amorphous InGaZnO$_4$, O atom (bonded to 3 In and 1 Ga; 2.71 Å from the defect) at an O vacancy holding one H (charge -1; as H on metal; the missing O was bonded to 3 In and 1 Ga; nearest metals In at 1.6 Å, In at 1.8 Å, In at 2.2 Å, Zn at 3.5 Å and Ga at 3.6 Å) by LAK on r2SCAN geometries (remark: such values missed their lab check; a learned potential made the glass; metals trap two of the electrons, and in HSE06 such forms are almost never as stable as charge +1) -> quadrupole coupling C_Q of ¹⁷O 4.67 MHz